Simulation summary

Bi replacing Cu at the Σ5 [001](310) symmetrical tilt boundary of fcc Cu, one Bi atom per 0.20 nm² of boundary, pulled along its normal at 0 K with the lateral lattice held, 40-site bicrystal 3.6 Å across at its narrowest with boundaries 12 Å apart; RPBE (remark: not checked against measurements); change in ideal tensile strength relative to the clean grain boundary: -20.6 %